Computed values

## Cl substituting for Al at the Σ3 (112)[1-10] symmetric tilt grain boundary in CsCl-type RhAl, substituting for Al 1.3 Å from the boundary plane, one solute atom per 0.87 nm²
r2SCAN meta-GGA results
remark: not checked against measurements
segregation energy relative to a substitutional site in bulk RhAl (negative = favorable segregation): -0.91 eV